DFT results

Crystal, Symmetry, Case, Method, Remark, Formation energy [eV]
AlNb2O8Sc, Cm, "neutral niobium vacancy (5-fold site), 36-site supercell, all Δμ = 0 relative to the elemental phases", r2SCAN+D3(BJ), doubtful: it includes the strain energy of another functional's geometry, 17.84